compound  space group  case  lab value  theory  result
Gd3ScO6 (gadolinium scandium oxide)  Cmc21  (110) surface  -  r2SCAN meta-GGA  valence band maximum below the vacuum level 5.33 eV
AgZn2GaS4  I-42m  -  -  HSE06 hybrid DFT  ε(0) 8.5
TaVO4  I41md  -  -  r2SCAN meta-GGA  net magnetic moment μ 0.33 μ_B/atom
VPtB  Cmcm  -  -  r2SCAN meta-GGA  enthalpy of formation -0.67 eV atom⁻¹
La3Ti2N6 (lanthanum titanium nitride)  I4/mmm  -  -  r2SCAN meta-GGA  bulk modulus B0 163 GPa
ThAl2  Fd-3m  (110) surface  -  r2SCAN meta-GGA  E_surf 1.33 J/m²
chalcopyrite MgSiP2  -  -  -  TASK  excess of the minimum direct energy gap over Eg (DFT, TASK functional) 0.00 eV
KMgP  P4/nmm  -  -  a model fitted to full electron-phonon transport (PBEsol, on bands fitted to HSE06's)  n-type PF_max (averaged over directions, model fitted to full electron-phonon matrix elements) 3.1 μW/(cm K²)
Cu2CdIn2Se5 (copper cadmium indium selenide)  C2221  (051) surface  -  r2SCAN meta-GGA  E_surf 0.43 J/m²
Sr2NiNbO6 (strontium nickel niobium oxide)  I4/m  -  -  r2SCAN meta-GGA  mean interband contribution to Im ε between 800 and 2500 nm 3.4; spectrally averaged (700–1350 nm) volume-normalised absorption of a small nanosphere in water 6.4 μm² per μm³; spectrally averaged (400–700 nm) volume-normalised absorption of a small nanosphere in water 5.8 μm² per μm³
HgZn3Se4 (mercury zinc selenide)  Pmn21  (010) surface  -  r2SCAN meta-GGA  valence band maximum below the vacuum level 5.81 eV
Mo2TeSe3  P3m1  -  -  HSE06 hybrid DFT  min[E_CB2(k) − E_CB1(k)] for k near the CBM (HSE06, up to 5 eV) 0.46 eV; average in-plane electron effective mass (HSE06) 0.508 m₀
Ba2IrO5 (barium iridium oxide)  Pnma  (101) surface  -  r2SCAN meta-GGA  E_surf 0.58 J/m²
MgNi4O8 (magnesium nickel oxide)  R3m  -  -  r2SCAN+U  density 4.85 g cm⁻³; energy relative to the most stable decomposition products 112 meV per atom
CdSiBi2(110) slab  I-42d  -  -  r2SCAN+rVV10  E_surf 0.48 J/m²
ZrSeS2  P21/m  -  -  r2SCAN+rVV10  phononic thermal conductivity κph parallel to the crystallographic a axis at room temperature from the BTE at the r2SCAN level 9.43 W m⁻¹ K⁻¹; b-axis lattice thermal conductivity at room temperature from the Boltzmann transport equation with r2SCAN 22.77 W m⁻¹ K⁻¹; phonon thermal conductivity along the c axis at room temperature from r2SCAN Boltzmann transport calculations 1.73 W m⁻¹ K⁻¹; phonon mean-free-path at a normalised accumulated thermal conductivity of 0.5 at room temperature (Peierls–Boltzmann equation, r²SCAN) 63.8 nm; r2SCAN-BTE orientationally averaged lattice thermal conductivity at room temperature in the isotopically pure limit 11.56 W m⁻¹ K⁻¹; r2SCAN BTE 4ph share of heat-carrying phonon scattering at room temperature 8.5 %
Ba3CaGe3 (barium calcium germanide)  Cmcm  -  -  r2SCAN meta-GGA  density 4.73 g cm⁻³; cohesive energy 3.47 eV atom⁻¹; DOS at EF 0.143 per eV per atom
AgTaWO6 (silver tantalum tungsten oxide)  R3  -  -  HSE06 hybrid DFT  volume 12.9 Å³ per atom
Zn3MnS4 (zinc manganese sulfide)  I-42m  -  -  r2SCAN+rVV10  piezoelectric charge coefficient d33 along the direction of its maximum 2.5 pC/N; piezoelectric coefficient e33 along the direction of its maximum 0.20 C/m2; largest transverse piezoelectric stress coefficient e31,f of a film clamped in plane 0.18 C/m2; piezoelectric d coefficient for hydrostatic loading 0.0 pC/N; max. piezoelectric shear coefficient d_shear 4.4 pC/N
intermetallic Nb2W3  I4/mmm  -  -  r2SCAN+rVV10  shear modulus of elasticity 103 GPa; Young's modulus of elasticity 272 GPa
K3DyAs2S8  C2/c  -  -  BSE on r2SCAN  sulfur K-edge XANES linear dichroic signal 0.68 Mb; BSE depth of the lowest-energy S K-edge XAS peak below the CBM 1.8 eV
GdRuSn  P-62m  -  -  r2SCAN meta-GGA  net magnetic moment μ 2.37 μ_B/atom
α-CaAlF5  C2/c  -  -  r2SCAN meta-GGA  density 2.94 g cm⁻³; energy relative to the most stable decomposition products 5 meV per atom; cohesive energy 5.46 eV atom⁻¹
HfTi2N2 (hafnium titanium nitride)  Immm  -  -  r2SCAN meta-GGA  highest zone-centre vibrational wavenumber excluding the longitudinal-optical (LO) shift 595 1/cm; wavenumber of the softest optical phonon 152 1/cm; root-mean-square vibrational frequency 396 1/cm
BaCu  P63/mmc  -  -  rev-vdW-DF2  density 4.83 g cm⁻³; energy relative to the most stable decomposition products -42 meV per atom; DOS at EF 0.53 per eV per atom
Ca2SnO4  Pbam  -  -  r2SCAN meta-GGA  phononic thermal conductivity κph parallel to the crystallographic a axis at room temperature from the BTE at the r2SCAN level 8.72 W m⁻¹ K⁻¹; b-axis lattice thermal conductivity at room temperature from the Boltzmann transport equation with r2SCAN 8.79 W m⁻¹ K⁻¹; phonon thermal conductivity along the c axis at room temperature from r2SCAN Boltzmann transport calculations 16.92 W m⁻¹ K⁻¹; phonon mean-free-path at a normalised accumulated thermal conductivity of 0.5 at room temperature (Peierls–Boltzmann equation, r²SCAN) 33.7 nm; r2SCAN-BTE orientationally averaged lattice thermal conductivity at room temperature in the isotopically pure limit 11.66 W m⁻¹ K⁻¹; r2SCAN BTE 4ph share of heat-carrying phonon scattering at room temperature 5.8 %
perovskite NdNiO3  Pnma  -  -  r2SCAN, from the optical spectrum  intraband plasma frequency 2.85 eV
PrSi (praseodymium silicide)  Pnma  -  -  r2SCAN, from the optical spectrum  intraband plasma frequency 3.19 eV
K2SO3  P-3m1  -  formation enthalpy = -266.9 kcal/mol (298 K)  r2SCAN+rVV10  enthalpy of formation -1.91 eV atom⁻¹
Ga2SiTe  I-42d  -  -  r2SCAN+rVV10  enthalpy of formation -0.18 eV atom⁻¹
Ce5Nb2O12  C2/m  (11-1) surface  -  r2SCAN meta-GGA  vacuum work function 2.49 eV
Cd3(TeO3)2Cl2  C2/m  -  -  r2SCAN+D4  volume 18.6 Å³ per atom